Computed values

Calculations on NPtTi₃ (Pm3̄m) with DFT-r2SCAN yield a lowest zone-center optical phonon frequency (negative if imaginary) of 114.7 cm-1.
Calculations on BaMgAg (P4/nmm) with DFT-r2SCAN yield a lowest zone-center optical phonon frequency (negative if imaginary) of 49.91 cm-1.